PBE+D3(BJ) run on PtZrS2Se2 (space group Pm, no. 6) finished: formation energy = -0.9 eV/atom
MACE-MPA-0 (machine-learned potential) run on Cd3GeS4 (space group R3m, no. 160) finished: formation energy = -0.4 eV/atom